DFT-PBEsol run on AlVC2 (space group P3m1), Zn substituting for Al (4-fold site), under +2% of biaxial strain in the (0001) plane (on the ordered crystal's own axes), 12.5% Zn finished: density of states N(E) averaged over approximately E_F ± 0.4 eV = 0.355 states/eV per atom
r2SCAN0 run on ordered Ge₀.₇₅Si₀.₂₅ (space group P3m1), Mn substitutional on Si, 1 of 9 replaced finished: total spin moment m_s of the cell = 3 Bohr magnetons, largest local spin magnetic moment μ_spin = 4.095 Bohr magnetons
DFT-r2SCAN run on AlN (space group F-43m), neutral Li interstitial, 32-atom cell (remark: doubtful) finished: total spin moment m_s of the cell = 0.203 Bohr magnetons, largest local spin magnetic moment μ_spin = 0.002 Bohr magnetons
SevenNet-l3i5 (machine-learned potential) run on ScInSi₂O₇ (space group C2) finished: cell volume per atom = 12.1 A^3/atom
MACE-MPA-0 (machine-learned potential) run on Rh₂Cu₃Al₅ (space group Cm), (010) surface, t_film = 6.1 Å finished: surface energy σ = 1.42 J m⁻²
DFT-r2SCAN run on Rb (space group P1), neutral vacancy (site 2 of 8), vs. pure elements, 24 atoms/cell (remark: doubtful: it includes the strain energy of another functional's geometry) finished: energy of formation = 0.23 eV
MEAM (force field) run on CoNiAl₂ (space group Pmma), (100) surface, t_film = 4.0 Å finished: surface energy σ = 1.49 J m⁻²
PBE+D3(BJ) run on HfSSe (space group P2₁/m), two-dimensional structure, 3-layer finished: harmonic mean of the directional hole effective masses = 0.210 m_0
DFT (LDA) run on Ge₂BiSbTe₅ (space group Cm), (010) surface, t_film = 9.1 Å (remark: doubtful: the cell's symmetry or starting geometry may have kept it from a lower structure) finished: E_vac − E_CBM = 4.71 eV
r2SCAN+rVV10 run on ordered Ga₀.₅Al₀.₅N (space group R3m), (11-20) surface, t_film = 9.4 Å finished: calculated band-gap energy = 2.45 eV
PBE+D3(BJ) run on ordered Mo₀.₅W₀.₅S₂ (space group P-6m2), neutral Mo vacancy, 24-atom supercell finished: mean radial displacement of the defect's first coordination shell (positive outward) = -0.016 Å, maximum host-atom displacement = 0.029 Å
DFT-PBEsol run on CdSn2Te3 (space group P-3m1) (remark: doubtful) finished: density of states N(E) averaged over approximately E_F ± 0.4 eV = 0.215 states/eV per atom
DFT-PBEsol run on PaC₂ (space group I4/mmm), (001) surface, t_film = 6.1 Å finished: density of states N(E) averaged over approximately E_F ± 0.2 eV = 1.389 states/eV per atom
PBE+D3(BJ) run on MoReS4 (space group Cm), sheet, 1 layer finished: formation energy = -0.62 eV atom⁻¹
GFN1-xTB (tight binding) run on ordered Al₀.₈₇₅Ga₀.₁₂₅P₀.₂₅As₀.₇₅ (space group Imm2) finished: bulk elastic modulus = 67 GPa
DFT-PBE run on YInB₂N₄ (space group Cm), (010) surface, t_film = 4.3 Å finished: E_vac − E_CBM = 3.51 eV
SevenNet-l3i5 (machine-learned potential) run on ordered Na₂Mg₀.₅Cd₀.₅Cl₄ (space group P2/m) finished: cell volume per atom = 23.8 A^3/atom
DFT-HSE06 run on Ge₅Si₇ (space group Cm), neutral Si vacancy (site 2 of 7), 36-atom supercell (remark: doubtful) finished: total spin moment m_s of the cell = 0.500 Bohr magnetons, largest local spin magnetic moment μ_spin = 0.134 Bohr magnetons
DFT-PBEsol run on W₂MoGe₂Si₄ (space group Fmm2), (100) surface, t_film = 4.6 Å finished: surface energy σ = 2.16 J m⁻²
DFT-HSE06 run on InGa₅Te₅Se, two-dimensional structure (remark: doubtful) finished: E_vac − E_CBM = 3.73 eV
DFT-PBE run on Zn4SeTe3 (space group R3m), neutral Zn vacancy (site 1 of 4), 32-atom cell finished: calculated widest DOS gap near the Fermi level E_F = 0.702 eV, calculated energy separation between the highest filled and lowest empty states = 0.000 eV
HSE06@PBE run on beta-Si₃N₄, (0001) surface, t_film = 5.9 Å finished: E_vac − E_CBM = 3.28 eV; vs expt.: Si3N4 (amorphous): electron affinity 2 eV
PET-OMat-S (machine-learned potential) run on CdGeO₃ (space group R-3c), Si substitutional on Ge, 1 of 8 replaced finished: energy of substitution = -2.43 eV
rVV10 run on TiGaCl₆ (space group R3), two-dimensional structure, 2-layer finished: average nearest-neighbor distance ⟨d_NN⟩ = 2.419 Å, thickness between the outermost atoms = 8.501 Å, average interlayer distance d = 5.751 Å